When the reaction Si-O + NH3 → Si-NH2 + H-O of one molecule with one Si-O bond in non-crystalline SiOₓ of composition x = 1.5 (Si44O66 cell) (mean over 3 typical bonds) is calculated with r2SCAN on r2SCAN+rVV10 geometries (remark: the same calculation in r2SCAN+rVV10 missed its lab check on reaction energies; the glass is a bond-switching model), the reaction energy (from the free gas and the empty glass, negative if favourable) is 1.38 eV. We ran r2SCAN+rVV10 on the reaction NMe2* → MeN=CH2* + H* (ligand's decomposition on a metal; following HNMe2 → NMe2* + H) on bare W(110) (1.13 nm² cell) (remark: not checked against measurements) and found that its reaction energy is -0.99 eV and its reaction energy (to the product, at the best site found) is -1.12 eV. When the reaction CCHCHCHCHC* + O* → CCHCHCHCC* + OH* on Ir(100) is calculated with r2SCAN+rVV10//rev-vdW-DF2 (remark: not checked against measurements), the reaction energy (each species adsorbed separately) is -0.50 eV. When SiClF2(ads) → SiClF(ads) + F(ads) on CoSi2(110) with mixed Co/Si termination is calculated with optB88-vdW//rev-vdW-DF2 (remark: not checked against measurements), the reaction energy (each species adsorbed separately) is 0.35 eV. When the elementary step Mo(CH2CHCHCH2)3* + * → Mo(CH2CHCHCH2)2(CH2CHCHCH)* + H* on Mo(110) is calculated with RPBE//rev-vdW-DF2 (remark: this method puts whole depositions too far uphill), the reaction energy (each species adsorbed separately) is -0.90 eV. We ran RPBE//rev-vdW-DF2 on the reaction CH3C(CH)O* → CH3C(C)O* + H* on Pt(111) (remark: not checked against measurements) and found that its reaction energy (each species adsorbed separately) is -0.24 eV. We ran r2SCAN+rVV10//rev-vdW-DF2 on the reaction TiCpCl* → TiCl* + (Cp)* on Si/Ti-terminated C54-TiSi2(131) (axes a < b < c) (remark: this method puts whole depositions too far uphill) and found that its reaction energy (each species adsorbed separately) is 0.96 eV. When the elementary step CH3CH2C* → CH3CHC* + H* on D0₂₃-type ZrAl3(110) with Al termination is calculated with RPBE//rev-vdW-DF2 (remark: not checked against measurements), the reaction energy (each species adsorbed separately) is 0.23 eV. When the reaction ScBr* → Sc* + Br* on Sc/Si-terminated ScSi(010) (axes c < a < b) is calculated with r2SCAN+rVV10//rev-vdW-DF2 (remark: this method puts whole depositions too far uphill), the reaction energy (each species adsorbed separately) is 0.64 eV. We ran r2SCAN+rVV10//rev-vdW-DF2 on transfer of the cyclo-CH2CHCHCHCHCH ligand from the Rh adatom of Rh(cyclo-CH2CHCHCHCHCH)* to the Rh(100) surface (remark: this method puts whole depositions too far uphill; a bond is so stretched that an adsorbate may be little more than its pieces) and found that its reaction energy (each species adsorbed separately) is -0.13 eV. We ran rev-vdW-DF2 on CH3C(O)CHCCH2* → CH3CCHCCH2* + O* on η2-CuAl(001) (Al/Cu-terminated, axis convention b < c < a) (remark: not checked against measurements) and found that its reaction energy (each species adsorbed separately) is -0.35 eV. We ran rev-vdW-DF2 on bromine transfer from adsorbed SiBr3Cl to the Si-terminated (10-11) surface of hexagonal MoSi2 to form adsorbed SiBr2Cl (remark: not checked against measurements; the surface itself rearranges) and found that its reaction energy (each species adsorbed separately) is -1.04 eV. When the reaction Si-O + H2S → Si-SH + H-O of one molecule with one Si-O bond in SiO2 glass with six Si atoms per OH group (represented by Si36O75H6) (at one 1.61 Å bond picked for a low product, with the attacked Si bonded to 4 O, and the leaving O to 2 Si at an angle of 141° to the bond) is calculated with r2SCAN on r2SCAN+rVV10 geometries (remark: the same calculation in r2SCAN+rVV10 missed its lab check on reaction energies; the glass is a bond-switching model), the reaction energy (from the free gas and the empty glass, negative if favourable) is 0.47 eV. When the reaction Cu(P(CH3)3)(Cp)* → Cu(Cp)* + P(CH3)3* on Al/Cu-terminated θ-CuAl2(101) is calculated with optB88-vdW//rev-vdW-DF2 (remark: this method puts whole depositions too far uphill; a bond is so stretched that an adsorbate may be little more than its pieces), the reaction energy (each species adsorbed separately) is -0.61 eV. We ran HSE06-D3(BJ)//r2SCAN+rVV10 on the etch step (*Ge)3GeCl + Cl(g) → (*Ge)2GeCl2 + *Ge• (Cl• breaking the Ge-Ge back bond) on mono-H-terminated Ge(111), one H per top-layer Ge (1.25 nm² cell) (remark: not checked against measurements; its electronic state is in doubt; without the halogen atom's spin-orbit coupling) and found that its reaction energy (from the separated reactants to the product, at the best site found) is -1.15 eV. When the etch step (*O)3SiF + HF(g) → (*O)2SiF2 + *OH (HF breaking the Si-O back bond, with a neighbouring group of the surface as the proton's relay) on amorphous SiO2 with a free OH density of 1.4 nm⁻² (at the Si that starts bonded to F at 1.58, O at 1.62, O at 1.64 and O at 1.66 Å, whose 1.62 Å bond breaks, 1.45 nm² cell) is calculated with RPBE//r2SCAN+rVV10 (remark: not checked against measurements; one patch of a glass that a learned potential made; one site of one small amorphous model; the surface is metastable, as it has a lower form), the reaction energy (from the separated reactants to the product, at the best site found) is -1.38 eV.